Simulation summary

[r2SCAN+rVV10] bare TiN(100), TiCl4 adsorbed, 1.16 nm² cell: shortest adsorbate–surface Ti–N distance (Ti of the adsorbate, N of the surface) = 1.95 angstrom, shortest adsorbate–surface Cl–Ti distance (Cl of the adsorbate, Ti of the surface) = 2.50 angstrom, maximum relative elongation of the molecule's Ti–Cl bonds on adsorption = 10 %, adsorbate net charge from Bader analysis = -0.97 e
[r2SCAN+rVV10] amorphous Si₃N₄ surface with 4.3 NH₂ nm⁻² and 4.3 NH nm⁻², TiI4 adsorbed, lateral cell area: 1.16 nm² (remark: one patch of a glass that a learned potential made; the slab has a lower form): shortest adsorbate–surface Ti–N distance (Ti of the adsorbate, N of the surface) = 2.09 angstrom, maximum relative elongation of the molecule's Ti–I bonds on adsorption = 7 %, adsorbate net charge from Bader analysis = -0.13 e